Simulation summary

t-ZrO$_{2}$ (110) slab in vacuum (P42/nmc, 6 cation layers), indices for (a, b, c) = (3.6, 3.6, 5.2) Å, substitutional NH on O sites, 1 per 26 Å² on each side | r2SCAN+rVV10 (remark: not checked against measurements; the bare film is only metastable; it may have no barrier to the lower form; sensitive to the arrangement of H; only metastable) | ionisation energy change ΔIE from the bare film (bulk band-edge reference, two-face average) -0.96 eV
a free-standing (110) film of 6 cation layers cut from tetragonal (P42/nmc) HfO2, indexed on a 3.6 × 3.6 × 5.2 Å cell, with 1 NH3 taken up on each face per 26 Å² cell | r2SCAN+rVV10 (remark: not checked against measurements; it may have no barrier to the lower form; the bare film was held to its symmetry; sensitive to the arrangement of H; only metastable) | ionisation energy change ΔIE from the bare film (bulk band-edge reference, two-face average) -1.56 eV